| Crystal | Case | Functional | Remark | Enthalpy relative to the separated reactants at 298 K [kJ/mol] |
|---|---|---|---|---|
| reactant complex (RC) for the insertion reaction WBr5 + SiHCl → W(SiHBrCl)Br4 in the gas phase | spin doublet | PW6B95-D3(BJ)//ωB97X-D3(BJ) | not checked against measurements; strong spin-orbit coupling is left out | -130.1 |
| the reactant complex of the gas-phase protolysis ZrCl4 + HN(CH3)2 → Zr(N(CH3)2)Cl3 + HCl | singlet | r2SCAN-D4//ωB97X-D3(BJ) | not checked against measurements | -100.7 |
| product complex of the gas-phase ligand exchange PtH(MeCp)(CH3)2 + AlH3 → PtH2(MeCp)(CH3) + AlH2(CH3) | spin multiplicity 1 | PW6B95-D3(BJ)//ωB97X-D3(BJ) | not checked against measurements; a run didn't converge | -122.8 |
| reactant complex (RC) of the protolysis In(NH2)Cl2(g) + NH3(g) → In(NH2)2Cl(g) + HCl(g) | spin multiplicity 1 | PW6B95-D3(BJ)//ωB97X-D3(BJ) | not checked against measurements | -97.1 |
| product complex of the gas-phase ligand exchange Ti(CH3CH(CH3)O)4 + SiH2Cl2 → Ti(CH3CH(CH3)O)3Cl + SiH2ClOCH(CH3)2 | spin multiplicity 1 | r2SCAN-D4//ωB97X-D3(BJ) | not checked against measurements | -84.7 |
| reactant complex (RC) of the protolysis Al(CH3)2Cl(g) + CH3CH2OH(g) → Al(CH3CH2O)(CH3)2(g) + HCl(g) | spin multiplicity 1 | r2SCAN-D4//ωB97X-D3(BJ) | not checked against measurements | -100.8 |
| reactant complex of the gas-phase reaction Ru(acac)2(CO) + cyclo[NHSiH2NHSiH2] → RuH(cyclo[NSiH2NHSiH2])(acac)2(CO) | singlet; second reactant: a molecular model of a silazane ring of two Si; surface modeled: silicon nitride; acac: acetylacetonate | ωB97M-V//ωB97X-D3(BJ) | not checked against measurements; a structure keeps a stray imaginary mode | -116.8 |
| product complex of the gas-phase ligand exchange Hf(N(CH3)2)3Cp + Si2H6 → HfH(N(CH3)2)2Cp + CH3N(CH3)SiH2SiH3 | spin multiplicity 1 | r2SCAN-D4//ωB97X-D3(BJ) | not checked against measurements | 12.3 |
| reaction intermediate of Rh(CH3)2Cl + Al(CH3)3 → Rh(CH3)3 + Al(CH3)2Cl (ligand exchange, gas phase) | singlet, with both the reactant and the product bonds | PW6B95-D3(BJ)//ωB97X-D3(BJ) | not checked against measurements | -184.2 |
| gas-phase SiHCl2CH3···Al(CH3)3 adduct formed prior to ligand exchange to SiCl2(CH3)2 and AlH(CH3)2 | spin multiplicity 1 | PW6B95-D3(BJ)//ωB97X-D3(BJ) | not checked against measurements | -28.6 |
| reactant complex of the gas-phase ligand exchange Pt(CH3)3Cp + AlCl3 → Pt(CH3)2CpCl + Al(CH3)Cl2 | spin multiplicity 1 | PW6B95-D3(BJ)//ωB97X-D3(BJ) | not checked against measurements | -93.7 |
| an intermediate of the gas-phase ligand exchange WBr5 + BCl3 → WBr4Cl + BBrCl2 | doublet, with both the old and the new bonds | PW6B95-D3(BJ)//ωB97X-D3(BJ) | not checked against measurements; strong spin-orbit coupling is left out | -3.4 |
| reactant complex (RC) of the protolysis Nb(NH2)F4(g) + NH3(g) → Nb(NH2)2F3(g) + HF(g) | spin multiplicity 1 | ωB97M-V//ωB97X-D3(BJ) | not checked against measurements | -87.4 |
| reactant complex of the gas-phase ligand exchange Ir(cod)Cp + AlH3 → IrH(cod) + AlH2Cp | singlet; cod: 1,5-cyclooctadiene | PBE0-D3(BJ)//ωB97X-D3(BJ) | not checked against measurements | -67.0 |
| intermediate of the gas-phase protolysis Pt(acac)2 + (CH3)3CNH2 → Pt((CH3)3CNH)(acac) + Hacac | singlet, whose only reacting bonds are the old H-N and the new Pt-N, off the path; Hacac: acetylacetone (enol), acac: acetylacetonate | ωB97M-V//ωB97X-D3(BJ) | not checked against measurements | -80.5 |
| reactant complex of the gas-phase ligand exchange Ta((CH3)3CN)(N(CH3)2)3 + Al(CH3)2Cl → Ta((CH3)3CN)(N(CH3)2)2Cl + Al(N(CH3)2)(CH3)2 | spin multiplicity 1 | r2SCAN-D4//ωB97X-D3(BJ) | not checked against measurements | -151.8 |
| reactant complex of the gas-phase ligand exchange PtH2(MeCp)(CH3) + BH3 → PtH3(MeCp) + BH2CH3 | spin multiplicity 1 | ωB97M-V//ωB97X-D3(BJ) | not checked against measurements | -37.6 |
| complex of Sb(N(CH3)2)3 with NH2 formed ahead of the gas-phase abstraction Sb(N(CH3)2)3 + NH2 → Sb(CH3NCH2)(N(CH3)2)2 + NH3 | spin doublet | r2SCAN-D4//ωB97X-D3(BJ) | not checked against measurements | -78.9 |
| product complex of the gas-phase ligand exchange Ir(Me-amd)(CO)2 + AlH3 → IrH(CO)2 + AlH2(Me-amd) | singlet; Me-amd: N,N'-dimethylacetamidinate | ωB97M-V//ωB97X-D3(BJ) | not checked against measurements | -214.4 |
| reactant complex (RC) for the abstraction Al(C2H5)3(g) + NH2(g) → Al(C2H4)(C2H5)2(g) + NH3(g) | spin doublet | PBE0-D3(BJ)//ωB97X-D3(BJ) | not checked against measurements | -167.1 |
| reactant complex (RC) of the protolysis PtCl2(CO)2(g) + H2O2(g) → Pt(OOH)Cl(CO)2(g) + HCl(g) | spin multiplicity 1 | r2SCAN-D4//ωB97X-D3(BJ) | not checked against measurements | -26.7 |
| entrance-channel complex of the gas-phase Ta(CH3O)5 + F → Ta(CH3O)4(HCHO) + HF abstraction | spin doublet | PW6B95-D3(BJ)//ωB97X-D3(BJ) | not checked against measurements | -247.3 |
| product complex of the gas-phase protolysis Ir(acac)(CO)2 + CH3SH → Ir(CH3S)(CO)2 + Hacac | singlet; Hacac: acetylacetone (enol), acac: acetylacetonate | ωB97M-V//ωB97X-D3(BJ) | not checked against measurements | -6.5 |
| gas-phase MoH(O)2Br···BH3 adduct formed prior to ligand exchange to MoH2(O)2 and BH2Br | spin multiplicity 1 | r2SCAN-D4//ωB97X-D3(BJ) | not checked against measurements | -151.4 |